When LaPt2ZnSi2 (lanthanum platinum zinc silicide) (P-3m1, trigonal) is calculated with HSE06 (remark: doubtful: it includes the strain energy of another functional's geometry), the heat of formation is -0.95 eV/atom. When MgLaY (I4mm) (+1.12% shear strain between [110] and [001]) is calculated with PBEsol, the lowest zone-center optical phonon frequency (negative if imaginary) is 60.81 1/cm. We ran LDA on Zr2ZnIn (Cmmm) and found that its heat of formation is -0.33 eV/atom. When YAlGe (yttrium aluminum germanide) (Cmcm, orthorhombic) is calculated with PBEsol, the heat of formation is -0.56 eV/atom. When PdSe2Br2Cl4 (P-1, triclinic) is calculated with r2SCAN+D3(BJ), the lattice parameter along the a axis is 4.760 Å, the lattice constant c is 8.519 Å, the volumetric mass density is 3.693 g/cc, the avg. NN distance r_NN is 2.256 Å, the minimum first-shell distance around Cl is 2.164 Å and the first-shell Cl bond distance (max.) is 2.316 Å. When Al2AsSb (P3m1, trigonal) (at 2 GPa) is calculated with TASK, the calculated electronic band gap is 1.71 eV. We ran PET-MAD-S 1.6+D3(BJ) (machine-learned potential) on Sr2ScAgF8 (I4/mmm) and found that its lowest zone-center optical phonon frequency (negative if imaginary) is 34.70 1/cm. When Zr4CdAg intermetallic (P4/mmm, tetragonal) is calculated with optB86b-vdW, the calculated electronic band gap is 0.00 eV. We ran PET-OMAD-S (machine-learned potential) on Ba4Zn intermetallic (I4/m, tetragonal) and found that its K_0 is 10 GPa. When CaPdTe (P-6m2) is calculated with rev-vdW-DF2, the heat of formation is -0.99 eV/atom. We ran r2SCAN+SOC on L12 Mn3Ge (Pm-3m) (+2.4% uniaxial strain along [001]) and found that its net spin moment is 2.36 Bohr magnetons per atom. As measured, unstrained Mn3Ge (D0_22, I4/mmm) has a saturation moment per atom of 0.23 μB (298 K, composition Mn3.4Ge). When NiB4 (nickel boride) (R-3m, rhombohedral) (-2% biaxial strain in the (0001) plane) is calculated with HSE06 (remark: without LO-TO splitting), the highest phonon wavenumber at q = 0 (without LO–TO splitting) is 1006 1/cm. We ran HSE06 on Sc3CoAl3Sn2 intermetallic (P-62m, hexagonal) and found that its DOS within ~0.2 eV of E_F is 0.234 states/eV per atom. When K2Sr2AsP (P-4m2, tetragonal) (on the lattice of K2Ba2AsP) is calculated with PBEsol (remark: doubtful), the average ε_∞ is 5.977 and the directionally averaged long-wavelength refractive index is 2.445. When YAgGa (P63/mmc) is calculated with PBEsol, the volumetric mass density is 7.225 g/cc, the avg. NN distance r_NN is 2.784 Å, the lattice parameter along the a axis is 4.522 Å, the lattice constant c is 6.916 Å and the mean bond length between the Ga site and its 10 nearest neighbours is 3.008 Å. We ran PBEsol on K2CdGeS4 (I-4, tetragonal) and found that its calculated direct band gap is 2.222 eV.